Calculated properties

r²SCAN run on NiAs-type NiTe finished: formation energy = -0.15 eV atom⁻¹ [experiment: formation enthalpy -38 kJ/mol (298 K)]
r²SCAN run on tetragonal Sr2Ru3RhSi4 in P-4m2 finished: formation energy = -0.80 eV atom⁻¹